compound & symmetry & system & theory & theoretical band gap [eV] \\
\hline
monoclinic CoGeSc$_2$Si(001) surface & C2/m & 8.3 Å slab & GGA-PBEsol & 0.00 \\